First-principles data

Task: estimate the DFT (r2SCAN) result for Zn8Ti3SnO16 (Pm).
Answer: magnetization M 0.0 μB/atom

Q: What does DFT (r2SCAN) give for LiFeSe2 (I-42d)?
A: The magnetization M is 0.0 μB/atom.

Q: What does DFT (PBE) give for Al2Fe3Pt (P-3m1)?
A: The magnetization M is 1.0 μB/atom.

Task: estimate the DFT (r2SCAN) result for CsO2Sb (C2/c).
Answer: magnetization M 0.0 μB/atom

Task: estimate the DFT (r2SCAN) result for Ba3O9Sb2Zr (P3m1).
Answer: magnetization M 0.0 μB/atom

Q: What does rev-vdW-DF2 give for ordered Sn0.5Ge0.5F2 (C2)?
A: The magnetization M is 0.0 μB/atom.

Q: What does DFT (r2SCAN) give for CaPb2Sn (P4/mmm)?
A: The magnetization M is 0.0 μB/atom.

Q: What does r2SCAN+rVV10 give for AgTmTe2 (P-3m1) (remark: 4f moments left out)?
A: The magnetization M is 0.0 μB/atom.

Q: What does r2SCAN+rVV10 give for HfNaO3Rb (Cmcm)?
A: The magnetization M is 0.0 μB/atom.

Task: estimate the hybrid DFT (HSE06) result for GaAlO3 (R3m).
Answer: magnetization M 0.0 μB/atom

Task: estimate the DFT (r2SCAN) result for Ho3In5 (Cmcm) (remark: 4f moments left out).
Answer: magnetization M 0.0 μB/atom

Task: estimate the DFT (r2SCAN) result for monoclinic sodium hexachlorozirconate.
Answer: magnetization M 0.0 μB/atom

Q: What does rev-vdW-DF2 give for NaH2S(SeH) (Cc)?
A: The magnetization M is 0.0 μB/atom.

Q: What does DFT (r2SCAN) give for BiKPd3S2 (R-3m)?
A: The magnetization M is 0.0 μB/atom.

Task: estimate the DFT (r2SCAN) result for BaBiPt (P63/mmc) (remark: the magnetic order is undecided).
Answer: magnetization M 0.1 μB/atom

Task: estimate the DFT (r2SCAN) result for BrCl2Li7O2 (I4/mmm).
Answer: magnetization M 0.0 μB/atom

Q: What does r2SCAN+U give for LiNi2O4 (Imma)?
A: The magnetization M is 0.1 μB/atom.

Q: What does DFT (LDA) give for SrSb (Fm-3m)?
A: The magnetization M is 0.0 μB/atom.

Q: What does DFT (r2SCAN) give for potassium thioantimonate (R3m)?
A: The magnetization M is 0.0 μB/atom.

Task: estimate the r2SCAN+rVV10 result for Zn2PI (I-42d).
Answer: magnetization M 0.0 μB/atom

Q: What does r2SCAN+rVV10 give for CsAuSe2 (P4/mbm)?
A: The magnetization M is 0.0 μB/atom.

Task: estimate the rev-vdW-DF2 result for Ge2ICl7 (R3m).
Answer: magnetization M 0.0 μB/atom

Q: What does r2SCAN+rVV10 give for lithium antimonate (R3c)?
A: The magnetization M is 0.0 μB/atom.

Q: What does hybrid DFT (HSE06) give for Na3LuTiO5 (C2)?
A: The magnetization M is 0.0 μB/atom.